First-principles data

D019 MoIr₃; PBEsol + SOC; ΔSC 0.028 meV; London length λL 45 nm; ξ 2700 nm; renormalized Sommerfeld coefficient γ0(1 + λep) 7.5 mJ/(K² mol of formula units); DOS at EF summed over both spin channels 0.58 per eV per atom; plasma frequency ωp 5.1 eV
fluorite-type PtGa2 (Fm-3m); PBEsol + SOC; ΔSC 0.29 meV; relative variation of the superconducting energy gap Δ 18 %; London length λL 32 nm; ξ 460 nm; renormalized Sommerfeld coefficient γ0(1 + λep) 4.4 mJ/(K² mol of formula units); DOS at EF summed over both spin channels 0.38 per eV per atom
Y₃Mg₃Pt₂Cu (P-62m, No. 189); PBEsol + SOC; ΔSC 0.048 meV; London length λL 70 nm; ξ 1100 nm; renormalized Sommerfeld coefficient γ0(1 + λep) 23 mJ/(K² mol of formula units); DOS at EF summed over both spin channels 0.76 per eV per atom; plasma frequency ωp 3.4 eV
B2 YAu (Pm-3m, No. 221); r²SCAN; ΔSC 0.14 meV; relative variation of the superconducting energy gap Δ 81 %; London length λL 45 nm; ξ 700 nm; renormalized Sommerfeld coefficient γ0(1 + λep) 3.8 mJ/(K² mol of formula units); DOS at EF summed over both spin channels 0.51 per eV per atom
Nb₅B₆ (Cmmm, No. 65); r²SCAN; ΔSC 0.016 meV; London length λL 45 nm; ξ 6100 nm; renormalized Sommerfeld coefficient γ0(1 + λep) 9.3 mJ/(K² mol of formula units); DOS at EF summed over both spin channels 0.27 per eV per atom; plasma frequency ωp 5.0 eV
Mo2N (Pmmn); r²SCAN; ΔSC 0.14 meV; London length λL 54 nm; ξ 540 nm; renormalized Sommerfeld coefficient γ0(1 + λep) 3.3 mJ/(K² mol of formula units); DOS at EF summed over both spin channels 0.33 per eV per atom; plasma frequency ωp 4.3 eV
Zr₄Pd₂N (Fd-3m, No. 227); r²SCAN; ΔSC 0.18 meV; relative variation of the superconducting energy gap Δ 24 %; London length λL 120 nm; ξ 160 nm; renormalized Sommerfeld coefficient γ0(1 + λep) 16 mJ/(K² mol of formula units); DOS at EF summed over both spin channels 0.63 per eV per atom
HfTaN (P4/nmm, No. 129); PBEsol + SOC; ΔSC 0.22 meV; relative variation of the superconducting energy gap Δ 140 %; London length λL 49 nm; ξ 330 nm; renormalized Sommerfeld coefficient γ0(1 + λep) 5.1 mJ/(K² mol of formula units); DOS at EF summed over both spin channels 0.47 per eV per atom
Zr₂N (P4₂/mnm, No. 136); r²SCAN; ΔSC 0.079 meV; London length λL 59 nm; ξ 900 nm; renormalized Sommerfeld coefficient γ0(1 + λep) 4.3 mJ/(K² mol of formula units); DOS at EF summed over both spin channels 0.43 per eV per atom; plasma frequency ωp 4.0 eV
LaPtGa6 (P4/mmm); r²SCAN; ΔSC 0.064 meV; London length λL 50 nm; ξ 1700 nm; renormalized Sommerfeld coefficient γ0(1 + λep) 7.6 mJ/(K² mol of formula units); DOS at EF summed over both spin channels 0.28 per eV per atom; plasma frequency ωp 4.8 eV
LaRhSi₂ (Cmcm, No. 63); r²SCAN; ΔSC 0.66 meV; relative variation of the superconducting energy gap Δ 31 %; London length λL 56 nm; ξ 110 nm; renormalized Sommerfeld coefficient γ0(1 + λep) 7.4 mJ/(K² mol of formula units); DOS at EF summed over both spin channels 0.46 per eV per atom
Ca₃Ni₄Si₄ (I-43m, No. 217); r²SCAN; ΔSC 0.030 meV; London length λL 72 nm; ξ 1600 nm; renormalized Sommerfeld coefficient γ0(1 + λep) 23 mJ/(K² mol of formula units); DOS at EF summed over both spin channels 0.64 per eV per atom; plasma frequency ωp 3.2 eV
MgAg₄Zn₄ (I4/mmm, No. 139); r²SCAN; ΔSC 0.018 meV; London length λL 27 nm; ξ 11000 nm; renormalized Sommerfeld coefficient γ0(1 + λep) 7.3 mJ/(K² mol of formula units); DOS at EF summed over both spin channels 0.25 per eV per atom; plasma frequency ωp 8.5 eV
La₂Rh₂Au (Cmmm, No. 65); r²SCAN; ΔSC 0.24 meV; relative variation of the superconducting energy gap Δ 120 %; London length λL 66 nm; ξ 260 nm; renormalized Sommerfeld coefficient γ0(1 + λep) 10 mJ/(K² mol of formula units); DOS at EF summed over both spin channels 0.51 per eV per atom
Mg₈Rh₄B (Fd-3m, No. 227); r²SCAN; ΔSC 0.041 meV; London length λL 62 nm; ξ 1800 nm; renormalized Sommerfeld coefficient γ0(1 + λep) 18 mJ/(K² mol of formula units); DOS at EF summed over both spin channels 0.41 per eV per atom; plasma frequency ωp 3.8 eV
Ti₆O (P-31c, No. 163); r²SCAN; ΔSC 0.14 meV; relative variation of the superconducting energy gap Δ 120 %; London length λL 110 nm; ξ 230 nm; renormalized Sommerfeld coefficient γ0(1 + λep) 14 mJ/(K² mol of formula units); DOS at EF summed over both spin channels 0.56 per eV per atom